Calculated properties

bare Pt(111), surface Pt atom (bonded to 9 Pt, and to Cl and Ti of the adsorbate; 0.1 Å above the adsorbate-free surface's top heavy atom; one of 2 alike) beside the adsorbed product of the step TiCl4 → TiCl3* + Cl*, coverage 0.94 per nm² by r²SCAN+rVV10 (remark: the program warned about the relaxation's electronic state; the product may have lower forms) => shortest bond length Pt-Pt 2.77 Å, longest bond length Pt-Pt 2.87 Å, bond length Pt-Cl (to the adsorbate) 2.64 Å, bond length Pt-Ti (to the adsorbate) 2.95 Å
polar o-ZrO2 co-doped on the cation sublattice with Ge (3.12%) and Sn (3.12%), stress-free, one quasi-random Zr30GeSnO64 cell, single domain, axis 1 the long one and 3 along the polarization as counted from fluorite by r2SCAN (remark: not checked against measurements) => piezoelectric constant e33 -1.83 C/m², piezoelectric constant e31 -2.69 C/m², piezoelectric constant e32 -2.16 C/m², piezoelectric constant e15 -0.43 C/m², piezoelectric constant e24 0.85 C/m²
a free-standing (010) film of 6 cation layers cut from polar orthorhombic (Pca21) HfO2, polar axis c, bare by HSE06 on r²SCAN+rVV10 geometries (remark: not checked against measurements; it may have no barrier to the lower form; only metastable) => surface energy (mean of both faces) 1.93 J/m², energy relative to the bulk monoclinic (P21/c) phase 600.4 meV per cation, magnitude of the difference between its faces' vacuum levels 0.00 eV
decomposition of Si2Cl6* to SiCl2SiCl3* + Cl* over Co/Si-terminated CoSi(100) in the presence of coadsorbed PF3 (3.4 nm⁻²), 1.17 nm² cell by rev-vdW-DF2 => Si-Cl distance in the transition state (breaking bond) 3.10 Å, magnitude of the transition state's imaginary frequency (rigid slab) 68 cm-1, net Bader charge on the adsorbate in the transition state -0.64 e, zero-point correction to the forward barrier -0.01 eV
Zr atom inserted into amorphous Ni60Nb40, relaxed from the largest voids, mean over sites by r2SCAN (remark: a learned potential made the glass) => Bader charge of Zr (at the easiest hop's saddle) 1.22 e, Bader volume of Zr (at the easiest hop's saddle) 13.8 Å³, magnetic moment of Zr (at the easiest hop's saddle) 0 μB, distance from Zr to its nearest atom (at the easiest hop's saddle) 2.49 Å
gaseous SeH(OSiMe3), name: hydrido(trimethylsiloxo)selenium by CCSD(T)//ωB97X-D3(BJ) (remark: not checked against measurements) => vertical ionization energy 8.89 eV, adiabatic ionization energy 8.33 eV, adiabatic electron affinity 0.97 eV, anion vertical detachment energy 2.77 eV
near-interfacial V_O defect with one N atom added, a-SiO2 on a-InGaZnO4, 3.1 Å into the amorphous InGaZnO4 from interface 2 by HSE06 (remark: one site in one model) => net spin moment (charge state -1) 0.00 μB, length of the N atom's shortest bond, to Ga (charge state -1) 1.913 Å, intrinsic atomic orbital (IAO) charge of the N atom (charge state -1) -1.17 e
Re_4 on ML 1T-HfS2, unreacted with the surface by r²SCAN+rVV10 (remark: this method missed its lab check; rests on an intact structure that is metastable against reacting with the surface; the flat form isn't level) => energy of the heaped or upright form less the flat-lying form -0.02 eV
dissociation of adsorbed MoOCl4 into adsorbed MoOCl3 and Cl on Cl-precovered Mo(110) (8.0 Cl atoms per nm²), 1.12 nm² cell by rev-vdW-DF2 (remark: this method puts whole depositions too far uphill; the layer rearranges into a higher form than its reference, and a lower one may exist; an adsorbed state may be short-lived) => reaction energy (each species adsorbed separately) -0.40 eV
amorphous indium gallium zinc oxide with an atomic ratio of In:Ga:Zn = 2:1:2, Zn atom (bonded to 5 O; 3.29 Å from the defect) at an O vacancy holding two H (charge +2; as one H on metal and a hydroxyl; the missing O was bonded to 3 In and 1 Zn; nearest metals Zn at 1.9 Å, In at 2.1 Å, In at 2.2 Å, Ga at 3.7 Å and In at 3.8 Å) by r2SCAN (remark: not checked against measurements; a learned potential made the glass; without the cell's charged background, about 0.2 eV higher per unit of positive charge; with the core hole its sign may differ) => initial-state Zn 1s binding-energy shift (relative to its element's mean in the defect-free film) -0.18 eV, initial-state Zn 1s binding-energy shift (relative to the same atom without the defect) 0.09 eV
polar o-HfO2 co-doped on the cation sublattice with Y (12.5%) and W (6.25%), stress-free, one quasi-random Hf26Y4W2O64 cell, uniform polarization reversal through the tetragonal structure by r²SCAN+rVV10 => mean travel of the anions relative to the cations 0.541 Å, effective charge of an anion over its travel -1.94 e
a-InGaZnO4 (low density, 4.75 g/cc), O atom (bonded to 2 In and 1 Ga; to 2 In, 1 Ga and 1 Zn without the defect; 3.17 Å from the defect) at an O vacancy with one H 4.1 Å away (charge +1; as H on metal; the missing O was bonded to 2 Ga and 1 Zn; the metals nearest to the vacant site are Zn at 2.0 Å, Ga at 2.5 Å, Ga at 3.3 Å, In at 3.6 Å and In at 3.7 Å) by HSE06 on r²SCAN geometries (remark: such values missed their lab check; a learned potential made the glass; includes a lasting rearrangement of the glass) => quadrupole coupling C_Q of ¹⁷O 4.53 MHz